Calculated properties

We ran PBEsol on Mg5OSe4 (Immm, #71) (remark: doubtful) and found that its mean electronic relative permittivity is 6.386 and its long-wavelength refractive index (mean over directions) is 2.527.
We ran PBEsol on CdIn2N4Si (I-42m, #121) (remark: doubtful) and found that its mean electronic relative permittivity is 7.140 and its long-wavelength refractive index (mean over directions) is 2.672.
We ran PBEsol on CdMg2Se3 (Immm) (remark: doubtful) and found that its mean electronic relative permittivity is 8.233 and its long-wavelength refractive index (mean over directions) is 2.869.
When HfLaNaO6Sn (R3, #146) is calculated with r2SCAN, the mean electronic relative permittivity is 4.104, the long-wavelength refractive index (mean over directions) is 2.026 and the birefringence (extraordinary less ordinary index) is -0.049.
When CdIn2N8P2Zn3 (P1, #1) is calculated with r2SCAN+D4, the mean electronic relative permittivity is 5.568 and the long-wavelength refractive index (mean over directions) is 2.360.
When Cl2LiTl (Cmcm, #63) is calculated with r2SCAN, the mean electronic relative permittivity is 3.420 and the long-wavelength refractive index (mean over directions) is 1.849.
When CaPb2SnTe4 (P4/mmm, #123) (biaxially strained by -2.4% in the (001) plane) is calculated with r2SCAN (remark: doubtful), the mean electronic relative permittivity is 22.36 and the long-wavelength refractive index (mean over directions) is 4.729.
When AlInSe2 (P-1, #2) is calculated with PBEsol (remark: doubtful), the mean electronic relative permittivity is 10.74 and the long-wavelength refractive index (mean over directions) is 3.278.